Calculated properties

Zn4Te3O in P-43m
functional: DFT-PBE
ΔE_mix vs. F4̄3m ZnTe and F4̄3m ZnO: 190.4 meV/atom

cubic Zn₄TeO₃ in P4̄3m
functional: PET-OMat-S (machine-learned potential)
ΔE_mix vs. F4̄3m ZnTe and F4̄3m ZnO: 249.1 meV/atom